DFT results

Crystal & Space group & Theory & Volume per atom [Å^3/atom] \\
\hline
InSbTeO6 & P312 & HSE06 & 16.7 \\